formula	space group	theory	avg. NN distance at the Al site (2 neighbors) [Å]
Ge2H12Al2N2	P2_1/c, #14	r2SCAN+rVV10	1.603
Al3AsSeS2	Cm	r2SCAN+rVV10	2.304
RuAlC	P2_1/m, #11	r²SCAN	2.338